Computed values

Crystal & Space group & Method & Mean atomic volume [Å3/atom] \\
\hline
Fe$_4$Co$_4$SiGe$_3$ & Pm & PET-OMat-S (machine-learned potential) & 12 \\